Calculated properties

With GGA-PBEsol, we obtain for K2TeO4 (I4/mmm) a frequency of the lowest Γ-point optical mode (negative values denote imaginary frequencies) of 131.0 1/cm, an average high-frequency dielectric constant of 3.591 and a directionally averaged long-wavelength refractive index of 1.895.
With HSE06 hybrid DFT, we obtain for Rb2K2AgAuP2 (Pm) a calculated band gap Eg of 1.7 eV.
With TM, we obtain for YSc2GaN4 (P1) (P1 order with 54% unlike pairs) (remark: doubtful: it includes the strain energy of another functional's geometry) an E_rel (reference: Cm ordering, 54% unlike pairs) of 14.50 meV per atom.
With TPSSh, we obtain for CuMnGaS3 (P1) (spins parallel) a magnetic moment per atom of 0.8 Bohr magnetons per atom.
Calculations on ICl3 (iodine trichloride) (P-1) (at 0.5 GPa) with rev-vdW-DF2 yield a CBM effective mass of 0.53 m₀.
With r2SCAN meta-GGA, we obtain for Sc2Ga4AlInO12 (C2) (+2% uniaxial strain along [100]) a CBM effective mass of 0.35 m₀.
With r2SCAN meta-GGA, we obtain for Ni4Ag5 (I4/mmm) a transverse sound velocity vt of the polycrystalline aggregate of 2.098 km/s and a Debye temperature from elastic constants of 288.8 K.
Calculations on Zr3Co4Si4 (Immm) with r2SCAN meta-GGA yield an average volume per atom of 14 Å^3/atom.